First-principles data

compound	space group	system	observed	method	remark	result
α-Al2O3	R-3c	N on O's site next to Y on Al's site	-	HSE06 hybrid DFT	the host may rearrange around N_O–Y_Al(+3)	metastable transition level above valence band (+3/+2) 1.14 eV; metastable transition level below conduction band (+3/+2) 6.96 eV
NiCoGeO4	Fd-3m	random alloy	-	r2SCAN+U	-	mean sizes of spin moments in atomic spheres (Co) 2.61 μB; mean sizes of spin moments in atomic spheres (Ni) 1.70 μB; mean sizes of spin moments in atomic spheres (O) 0.07 μB
monoclinic Lu1 Nb1 O4	P2/c	Nb self-interstitial (Nb_i)	-	HSE06 hybrid DFT	-	transition level above valence band (+2/+1) 3.14 eV; transition level below conduction band (+2/+1) 1.83 eV; transition level above valence band (+1/0) 3.75 eV; transition level below conduction band (+1/0) 1.22 eV; transition level above valence band (0/-1) 4.22 eV; transition level below conduction band (0/-1) 0.75 eV
wurtzite ZnTe	P63mc	(11-20) face, ZnTe-terminated, with ZnTe beneath, from the bulk band edges	ZnTe (phase not stated): ionisation energy = 5.76 eV (photothreshold)	HSE06 hybrid DFT	-	ionization potential 5.53 eV
monoclinic N3 Nb1 Sr2	C2/c	Nb self-interstitial (Nb_i)	-	HSE06 hybrid DFT	-	transition level above valence band (+1/0) 2.33 eV; transition level below conduction band (+1/0) 1.03 eV; transition level above valence band (0/-1) 2.66 eV; transition level below conduction band (0/-1) 0.70 eV
calcium ferrite-type MgAl2O4	-	vacancy on the Al sublattice (V_Al), Wyckoff position 4c at (0.06, 0.25, 0.38)	-	r2SCAN with HSE06 band edges	further charges may be stable	emission width at 300 K (electron capture at charge -2) 0.84 eV
monoclinic K2 Mn3 S4	P2/c	(1 0 0) face, terminated by a half layer of K, with 2 S beneath, from the bulk band edges	-	r2SCAN meta-GGA	-	electron affinity 0.20 eV
cubic Ge7 Ir3	Im-3m	(1 0 0) face, terminated by Ir (out of IrGe4), with a half layer of Ge, 4 Ge (out of IrGe4) and Ir4Ge4 beneath	-	r2SCAN meta-GGA	-	work function 4.69 eV
tetragonal Ag1 As1 Cu2 S4	I-42m	S self-interstitial (S_i)	-	r2SCAN with HSE06 band edges	-	emission width at 300 K (electron capture at charge +1) 0.19 eV
tetragonal O4 Si1 Zr1	I41/amd	H-vacancy pair (H_i–V_Si)	-	HSE06 hybrid DFT	the host may rearrange around v_Si–H_i(0)	transition level above valence band (0/-3) 2.54 eV; transition level below conduction band (0/-3) 3.91 eV
beta-Ti6Sn5	-	neutral vacancy on the Sn sublattice (V_Sn), 2a position, fractional coordinates 0, 0, 0, tin-rich environment	-	r2SCAN meta-GGA	-	unrelaxed formation energy 0.87 eV; change of net moment 0.5 μB
monoclinic S4 Si1 Sr2	P21/m	vacancy on the Si sublattice (V_Si), in the growth limit that most favours this defect	-	r2SCAN with HSE06 band edges	further charges may be stable; By its imaginary polar vibration the perfect crystal would distort at 0 K, and these numbers are for the undistorted form	formation energy with Fermi level at valence band top (charge -4) 9.73 eV
monoclinic Mg1 O6 V2	C2/c	(1 0 0) face, O-terminated, with O, V and O beneath, from the bulk band edges	-	r2SCAN meta-GGA	-	ionization potential 9.70 eV
monoclinic Ba2 P2 Se6	P21/c	substitutional As on the Se site (As_Se), 4e Wyckoff site, (x, y, z) = (0.33, 0.52, 0.26)	-	r2SCAN+rVV10 with HSE06 band edges	-	unpaired electrons (charge +2) 1; unpaired electrons (charge +1) 0.00; unpaired electrons (charge 0) 1; unpaired electrons (charge -1) 0.00
orthorhombic Ag2 Ge1 S3	Cmc21	(0 1 0) face, Ag2S-terminated, with Ge beneath, from the bulk band edges	-	r2SCAN meta-GGA	-	electron affinity 4.81 eV
monoclinic Mg1 S4 Zn3	Pm	(0 1 1) face, Zn2S2-terminated, with MgZnS2 beneath, from the bulk band edges	-	r2SCAN meta-GGA	-	ionization potential 6.63 eV
Rh2O3	Pbcn	interstitial O	-	r2SCAN with HSE06 band edges	-	zero phonon line (electron capture at charge +2) 1.61 eV; relaxation energy (electron capture at charge +2) 0.11 eV; mean phonon energy (electron capture at charge +2) 48 meV; lower bound on the Huang Rhys factor (electron capture at charge +2) 2.2; classical barrier to nonradiative capture (electron capture at charge +2) 5.15 eV; emission peak if radiative (electron capture at charge +2) 1.50 eV
type-I clathrate Ba4Cu3Ge20	-	(1 1 0) face, BaCu-terminated, with Ge beneath and, on the other side, Ge-terminated, with 2 Ge beneath	-	r2SCAN meta-GGA	-	mean surface energy 0.80 J/m²; mean tensile surface stress averaged over directions 0.1 N/m
CaAl2SiO6	Cc	Al vacancy, site 4a at 0.01 0.41 0.52	-	r2SCAN with HSE06 band edges	-	emission width at 300 K (electron capture at charge -2) 0.74 eV
orthorhombic Ni2 Sn1 Y2	Immm	(0 1 1) face, YNi-terminated, with Sn beneath	-	r2SCAN meta-GGA	-	tensile surface stress averaged over directions 0.9 N/m
monoclinic Al2 In1 Sb3	Cc	vacancy on the In sublattice (V_In)	-	r2SCAN+rVV10 with HSE06 band edges	-	transition level above valence band (-2/-3) 0.80 eV; transition level below conduction band (-2/-3) 0.82 eV
TbAu2Si2	I4/mmm	(101) surface, ending in Au over Si	-	r2SCAN meta-GGA	-	work function 4.80 eV
GaIrO4	I41md	(101) surface, ending in Ga over O and, on the other side, ending in O over IrO2, O and Ir	-	r2SCAN meta-GGA	-	mean surface energy 1.72 J/m²; mean tensile surface stress averaged over directions -0.8 N/m
MgSb2O4	P42/mbc	interstitial O	-	r2SCAN with HSE06 band edges	-	unpaired electrons (charge +2) 0.00; unpaired electrons (charge 0) 0.00; unpaired electrons (charge -1) 1; unpaired electrons (charge -2) 0.00